Simulation summary

crystal	space group	case	method	result	lab value
La2O2Se	P-3m1	+2.25% uniaxial strain along [0001], other dimensions held	PET-MAD-S 1.6 (machine-learned potential)	energy difference ΔE with respect to the unstrained lattice 4.189 meV/atom; uniaxial stress σ (positive in tension) 3.000 GPa	-
fcc Ca	Fm-3m, No. 225	-1.5% (001) biaxial strain	PBEsol	ρ 1.659 g/cm3; mean nearest-neighbour (NN) spacing 3.799 Å; shortest Ca nearest-neighbour distance 3.799 Å; maximum first-shell bond length around calcium 3.866 Å; strain along the (001) plane normal 1.905 %	unstrained Ca (α fcc, Fm-3m): density 1550 kg/m³ (298 K)